First-principles data

With LDA, we obtain for Li2BaW2O8 (C2/c) (compare: mixture) a V<sub>0</sub> (LDA) of 15.25 Å³/atom and a LDA formation energy of -2.649 eV atom⁻¹.
With LDA, we obtain for LiMgGa10O16 (C2221) (compare: mixture) a V<sub>0</sub> (LDA) of 9.91 Å³/atom and a LDA formation energy of -2.238 eV atom⁻¹.
Calculations on hexagonal F<sub>3</sub>Mo<sub>4</sub>Nb<sub>3</sub>S<sub>14</sub>Sr<sub>3</sub> (P-6) (compare: elements) with LDA yield a V<sub>0</sub> (LDA) of 19.02 Å³/atom and a LDA formation energy of -1.728 eV atom⁻¹.
With LDA, we obtain for tetragonal Cu<sub>9</sub>SrZn<sub>4</sub> (I4/mcm) (compare: mixture) a V<sub>0</sub> (LDA) of 13.46 Å³/atom and a LDA formation energy of -0.111 eV atom⁻¹.
With LDA, we obtain for Li3UF6 (Cmcm) (compare: mixture) a V<sub>0</sub> (LDA) of 9.85 Å³/atom, a LDA formation energy of -3.232 eV atom⁻¹ and a largest magnetic moment on any atom from DFT-LDA of 2.45 μB.
With LDA, we obtain for hexagonal Ge<sub>2</sub>InNi<sub>3</sub> (P6/mmm) (compare: mixture) a V<sub>0</sub> (LDA) of 14.13 Å³/atom and a LDA formation energy of -0.350 eV atom⁻¹.